Calculated properties

crystal  theory  calculated band gap of the bottom layer [eV]  calculated band gap of the top layer [eV]
Mo0.5W0.5Se2 on WTe2  HSE06 with r2SCAN's spin-orbit shift  1.139  1.759
2D heterostructure ZrSe2/PtS2  HSE06 with r2SCAN's spin-orbit shift  2.621  1.075
Mo0.75W0.25S2 on WTeS  HSE06 with r2SCAN's spin-orbit shift  1.649  2.064
2D heterostructure Cu2WS4/MoTe2  HSE06 with r2SCAN's spin-orbit shift  1.367  2.485
2D heterostructure SnS/ZnPS3  HSE06 with r2SCAN's spin-orbit shift  3.430  2.126
2D heterostructure InSe/SiH  HSE06 with r2SCAN's spin-orbit shift  2.907  2.388
2D heterostructure GeH/Mo0.75W0.25Te2  HSE06 with r2SCAN's spin-orbit shift  1.328  1.952
WS2 on MoTe2  HSE06 with r2SCAN's spin-orbit shift  1.367  2.044
2D heterostructure ZrSe2/GaSe  HSE06 with r2SCAN's spin-orbit shift  2.983  1.075
2D heterostructure PdS2/SnSe2  HSE06 with r2SCAN's spin-orbit shift  1.452  2.214
2D heterostructure MoTeS/HgI2  HSE06 with r2SCAN's spin-orbit shift  2.560  1.490
2D heterostructure HfSSe/Mo0.5W0.5Se2  HSE06 with r2SCAN's spin-orbit shift  1.759  1.411